Q: What does r²SCAN give for a neutral carbon vacancy in Hf2MoC3 (P-3m1, trigonal) (C-rich conditions)?
A: The formation energy is 0.13 eV.

Task: estimate the r²SCAN result for the (001) surface of LaTiN2 (Pmmn).
Answer: adsorption energy of intact H2O (r²SCAN) -1.01 eV